Simulation summary

Cr4AlC2P (space group P-6m2)
functional: r2SCAN meta-GGA
states at the Fermi level per eV per atom of its element (Cr 3d): 0.86
states at the Fermi level per eV per atom of its element (Al 3p): 0.14
states at the Fermi level per eV per atom of its element (C 2p): 0.12
states at the Fermi level per eV per atom of its element (P 3p): 0.16